Simulation summary

r2SCAN+U predicts that Mn5V(PO4)6 [P1] has a mean Bader charge (Mn) of 1.88 e, a mean Bader charge (V) of 2.33 e, a mean Bader charge (P) of 3.90 e and a mean Bader charge (O) of -1.46 e.
r2SCAN+rVV10 gives Y2GeCl8 [C2/m] an energy above hull of 47 meV/atom, a cohesive energy of 4.30 eV/atom and a density of 3.24 g/cm³.
r2SCAN+rVV10 gives RaUS3 [Pnma] a net magnetic moment of 0.40 μB/atom.
r2SCAN meta-GGA predicts that MgNi4In [F-43m] has a bulk modulus of 149 GPa.
r2SCAN+U predicts that GeVMoO6 [Pc] has a distance to the next valence band of its spin of 0.44 eV.
r2SCAN meta-GGA gives CuInZrSe3 [Cmcm] a gap slope with pressure of -158 meV/GPa, a calculated gap slope with log volume of 5.67 eV, a calculated least direct gap slope with log volume of 5.67 eV and a hydrostatic bulk modulus of 35.9 GPa.
r2SCAN meta-GGA predicts that ZnInSn2 [P4/mmm] has a states at the Fermi level per eV per atom of its element (Zn 3d) of 0.011, a states at the Fermi level per eV per atom of its element (In 5s) of 0.13, a states at the Fermi level per eV per atom of its element (In 5p) of 0.29, a states at the Fermi level per eV per atom of its element (Sn 5s) of 0.082 and a states at the Fermi level per eV per atom of its element (Sn 5p) of 0.49.
r2SCAN+rVV10 predicts that Na2Ca3I8 [C2/m] has an electron mass (normal to the ab plane) of 0.75 m_e, an electron mass (along b) of 0.96 m_e and an electron mass (along a) of 5.5 m_e.